Within r2SCAN, Mn2Co [I4/mmm] is found to have a formation energy of -0.2 eV/atom.
Within r2SCAN, CaH4P2O8 [P-1] is found to have a formation energy of -2.1 eV/atom. Experimentally, it has a formation enthalpy of -744.4 kcal/mol (298 K, precipitate).
CsLi11TaSb3S16 [P21] was studied in r2SCAN+rVV10, where its formation energy equals -1.1 eV/atom.
Within r2SCAN+rVV10, Ba4Hf3O8(O2)2 [C2/c] is found to have a formation energy of -3.2 eV/atom.
Within r2SCAN, Cu15Se8 [P21] is found to have a formation energy of -0.1 eV/atom.
Hf6Sn3C4 [P63/mmc] was studied in r2SCAN, where its formation energy equals -0.8 eV/atom.
Within r2SCAN, Ba5Mg19Ge12 [P-62m] is found to have a formation energy of -0.5 eV/atom.
epsilon-bismuth oxide [Pccn] was studied in r2SCAN, where its formation energy equals -1.3 eV/atom. In the lab, Bi2O3 (P21/c) shows a formation enthalpy of -573.9 kJ/mol.
Nb12Si11B [Amm2] was studied in PBEsol, where its formation energy equals -0.6 eV/atom.
Sb2O3(SO4)2 [R32] was studied in r2SCAN+rVV10, where its formation energy equals -1.4 eV/atom.
Within r2SCAN, TiGeF6 [P213] is found to have a formation energy of -3.1 eV/atom.
Within r2SCAN, RhSe2 (rhodium diselenide) [Pnma] is found to have a formation energy of -0.5 eV/atom.